DFT results

HfO2(-111) (monoclinic, fluorinated, F coverage 18.3 nm⁻²), surface Hf atom (bonded to 5 F and 3 O; 2.0 Å below the adsorbate-free surface's top heavy atom) beside intact adsorbed SiMe3(OMe), adsorbed at an areal density of 0.76/nm²
functional: PBEsol ΔSCF on r2SCAN+rVV10 geometries
remark: its lab check passed, but had no case like this; the surface is metastable, as it has a lower form; its calibration, in a metal, may not carry over; a bond of the surface opens; less sure for a transition metal in a compound
Hf 4f7/2 binding energy (referenced to the vacuum level of the adsorbate-free surface, calibrated to one measured line): 24.03 eV